DFT results

DFT-r2SCAN run on intergranular diffusion of Mn along the Σ5 (001) twist grain boundary of fcc Cu (remark: this method missed its lab check; may depend on the cell's width) finished: relative energy of the Mn interstitial or interstitialcy, referenced to the most stable Mn state there = 0.60 eV